* GaMe3/Rh(111) (bare surface), coverage 1.01 per nm², reacted: split into GaCH3 (on Rh) and 2 × CH3 (on Rh), 2 Ga-C bonds opened: rev-vdW-DF2 shortest bond from adsorbate Ga to surface Rh 2.44 Å
* 2H-MoS2 in P63/mmc, P on Mo's site: HSE06 hybrid DFT (remark: this charge state isn't settled) distance from the P atom to its nearest neighbour, S (charge 0) 2.18 Å, displacement of the P atom from the lattice site (charge 0) 0.64 Å, distance from the P atom to its nearest neighbour, S (charge -1) 2.20 Å, displacement of the P atom from the lattice site (charge -1) 0.61 Å, distance from the P atom to its nearest neighbour, S (charge -3) 2.26 Å, displacement of the P atom from the lattice site (charge -3) 0.55 Å
* RuAl in Pm-3m, step along [010] on the Al-ended (100) surface, unreconstructed, one layer high, from the vicinal (301) surface with terraces 8.9 Å wide, lowest-energy edge termination in PBEsol at midway chemical potentials, whose least coordinated atom is Al with 6 neighbours, with 0.5 more Al atoms per period than the crystal and its terraces would have: r²SCAN+rVV10 on rescaled PBEsol geometries (remark: such dipoles came out smaller than the few measured ones) step dipole moment per period (positive if it lowers the work function) -0.486 D
* Si(111), with one H on each top Si atom, etch step (*Si)GeI3 + HCl(g) → *SiH + GeI3Cl(g) (HCl breaking the last Ge-Si back bond), 1.15 nm² cell: transition-state theory on HSE06-D3(BJ)//r²SCAN+rVV10 with a ωB97M-V cluster correction (remark: r2SCAN+rVV10 missed its lab check on barriers; a lower path may exist) log10 of the rate of crossing the barrier in s⁻¹ (from the gas at 1 Torr, per free site, 25 °C) -40.2, log10 of the rate of crossing the barrier in s⁻¹ (from the gas at 1 Torr, per free site, 250 °C) -21.6, log10 of the rate of crossing the barrier in s⁻¹ (from the gas at 1 Torr, per free site, 600 °C) -11.6, log10 of the rate constant of crossing the barrier in s⁻¹ (from the adsorbed state, 25 °C) -34.7, log10 of the rate constant of crossing the barrier in s⁻¹ (from the adsorbed state, 250 °C) -14.7